Within harmonic transition-state theory on optB88-vdW//rev-vdW-DF2, the reaction MoH2(EtCp)2* → MoH2(EtCp)* + (EtCp)* on Mo(110) precovered with 1.7 (EtCp) per nm² (1.75 nm² cell) (remark: the same calculation in rev-vdW-DF2 missed its lab check on clean surfaces' barriers; only an estimate, as no saddle converged; may be too fast, as any rise to the separated fragments isn't counted) is found to have a log10(s_r) at 300 °C, with s_r the reactive sticking coefficient without blocking by the layer of 0.0.
Sn on Si's site next to Zr on Si's site in α-quartz SiO2 in P3221 (charge +1, spin 1/2, about C1 symmetry, nucleus: Zr with 6 O at 1.89 to 2.74 Å, part of the defect, 2.33 Å from the atom with the most spin) was studied in HSE06 (remark: the isotropic part is numerically unsure by about 3 MHz; the isotropic part lacks core polarization), where its ⁹¹Zr isotropic hyperfine coupling constant equals 12.2 MHz.